First-principles data

LiVF6 in #12
functional: DFT-r2SCAN
gap slope with pressure: -7.0 meV/GPa
computed gap slope with log volume: 0.13 eV
computed least direct gap slope with log volume: 0.08 eV
hydrostatic bulk modulus: 18.1 GPa

clinopyroxene CaMnGe2O6
functional: r2SCAN+U
gap slope with pressure: -32.9 meV/GPa
computed gap slope with log volume: 3.18 eV
computed least direct gap slope with log volume: 1.83 eV
log moment slope with log volume: 0.07
hydrostatic bulk modulus: 96.7 GPa

silver tetracyanoaurate in #13
functional: DFT-r2SCAN
gap slope with pressure: -96.7 meV/GPa
computed gap slope with log volume: 1.18 eV
computed least direct gap slope with log volume: 1.00 eV
hydrostatic bulk modulus: 12.2 GPa

CaBi2Ta2O9 in Cmc21
functional: DFT-r2SCAN
gap slope with pressure: 7.5 meV/GPa
computed gap slope with log volume: -0.61 eV
computed least direct gap slope with log volume: -0.65 eV
hydrostatic bulk modulus: 81.6 GPa

CrMoO3 in R-3
functional: r2SCAN+U
gap slope with pressure: -0.3 meV/GPa
computed gap slope with log volume: 0.07 eV
log moment slope with log volume: 0.46
hydrostatic bulk modulus: 213 GPa

YScN2 in #123
functional: DFT-r2SCAN
gap slope with pressure: -9.6 meV/GPa
computed gap slope with log volume: 1.79 eV
computed least direct gap slope with log volume: 1.79 eV
hydrostatic bulk modulus: 186 GPa

C14H10N2O4PtS4 in P-1
functional: r2SCAN+rVV10
gap slope with pressure: 22.4 meV/GPa
computed gap slope with log volume: -0.36 eV
computed least direct gap slope with log volume: 0.08 eV
hydrostatic bulk modulus: 16.2 GPa

Bi2MoO6 in Cmce
functional: DFT-r2SCAN
gap slope with pressure: -30.7 meV/GPa
computed gap slope with log volume: 3.21 eV
hydrostatic bulk modulus: 104 GPa

AgBi2RhO6 in #146
functional: DFT-r2SCAN
gap slope with pressure: -1.5 meV/GPa
computed gap slope with log volume: 0.16 eV
computed least direct gap slope with log volume: 0.16 eV
hydrostatic bulk modulus: 109 GPa

AuO in #12
functional: r2SCAN+rVV10
gap slope with pressure: -12.1 meV/GPa
computed gap slope with log volume: 0.48 eV
computed least direct gap slope with log volume: 0.37 eV
hydrostatic bulk modulus: 39.5 GPa

Na4CoAuO5 in #63
functional: r2SCAN+U
gap slope with pressure: 3.6 meV/GPa
computed gap slope with log volume: -0.25 eV
computed least direct gap slope with log volume: -0.76 eV
log moment slope with log volume: 0.02
hydrostatic bulk modulus: 69.9 GPa

BaSrMgSbP in #36
functional: r2SCAN+rVV10
gap slope with pressure: -28.8 meV/GPa
computed gap slope with log volume: 1.14 eV
computed least direct gap slope with log volume: 0.82 eV
hydrostatic bulk modulus: 39.4 GPa

Nd10S19 in #86
functional: DFT-r2SCAN
remark: 4f levels left out
gap slope with pressure: -22.7 meV/GPa
computed gap slope with log volume: 1.87 eV
computed least direct gap slope with log volume: 1.87 eV
hydrostatic bulk modulus: 82.2 GPa

BaRhAsO6 in P312
functional: DFT-r2SCAN
gap slope with pressure: -0.5 meV/GPa
computed gap slope with log volume: 0.05 eV
computed least direct gap slope with log volume: -0.44 eV
log moment slope with log volume: 0.04
hydrostatic bulk modulus: 100 GPa

germanium dioxide in #40
functional: DFT-r2SCAN
gap slope with pressure: 25.1 meV/GPa
computed gap slope with log volume: -0.75 eV
computed least direct gap slope with log volume: -2.28 eV
hydrostatic bulk modulus: 29.8 GPa
experimental value: GeO2 (rutile, P42/mnm): bulk modulus 258 GPa (K' assumed 7)

BaCuAs in #187
functional: r2SCAN+rVV10
gap slope with pressure: 4.0 meV/GPa
computed gap slope with log volume: -0.24 eV
hydrostatic bulk modulus: 59.6 GPa

potassium strontium carbonate fluoride in #187
functional: DFT-r2SCAN
gap slope with pressure: 55.5 meV/GPa
computed gap slope with log volume: -2.78 eV
computed least direct gap slope with log volume: -2.78 eV
hydrostatic bulk modulus: 50.0 GPa

C3H3LiMnO6 in #198
functional: r2SCAN+U+rVV10
gap slope with pressure: -213 meV/GPa
computed gap slope with log volume: 3.77 eV
computed least direct gap slope with log volume: 3.80 eV
log moment slope with log volume: 0.01
hydrostatic bulk modulus: 17.7 GPa

C2H8Cl5Hg2N in #14
functional: r2SCAN+rVV10
gap slope with pressure: -135 meV/GPa
computed gap slope with log volume: 1.82 eV
computed least direct gap slope with log volume: 1.61 eV
hydrostatic bulk modulus: 13.5 GPa

Ba2P2Se6 in R-3
functional: r2SCAN+rVV10
gap slope with pressure: -70.8 meV/GPa
computed gap slope with log volume: 2.26 eV
computed least direct gap slope with log volume: 3.62 eV
hydrostatic bulk modulus: 31.9 GPa

LaSe2F in P-1
functional: DFT-r2SCAN
gap slope with pressure: -78.7 meV/GPa
computed gap slope with log volume: 3.48 eV
computed least direct gap slope with log volume: 2.93 eV
hydrostatic bulk modulus: 44.2 GPa

Ag5MgSbO6 in #163
functional: DFT-r2SCAN
gap slope with pressure: 13.3 meV/GPa
computed gap slope with log volume: -1.64 eV
computed least direct gap slope with log volume: -1.64 eV
hydrostatic bulk modulus: 124 GPa

Ag2Zn2TeO6 in #12
functional: DFT-r2SCAN
gap slope with pressure: 32.0 meV/GPa
computed gap slope with log volume: -2.07 eV
computed least direct gap slope with log volume: -1.36 eV
hydrostatic bulk modulus: 64.7 GPa

Sm3GaO6 in #36
functional: DFT-r2SCAN
remark: 4f levels left out
gap slope with pressure: 22.8 meV/GPa
computed gap slope with log volume: -3.28 eV
computed least direct gap slope with log volume: -3.83 eV
hydrostatic bulk modulus: 144 GPa